{"formula": "Cs2LiAgBr2Cl2", "sg": "Pmm2", "xc": "hybrid DFT (HSE06)", "theoretical direct band gap [eV]": 4.606, "median optical excitation energy [eV]": 10.32}
{"formula": "C4H8N10O8", "sg": "No. 2", "xc": "r²SCAN+D3(BJ)", "theoretical direct band gap [eV]": 2.913}
{"formula": "BiAlBa2O6", "sg": "No. 139", "case": "at the lattice parameters of Sr2AlBiO6", "xc": "hybrid DFT (HSE06)", "theoretical direct band gap [eV]": 2.015}
{"formula": "Ba2HgAs2", "sg": "Cmc21", "case": "-2.4% biaxial strain in the (001) plane", "xc": "hybrid DFT (HSE06)", "theoretical direct band gap [eV]": 0.636}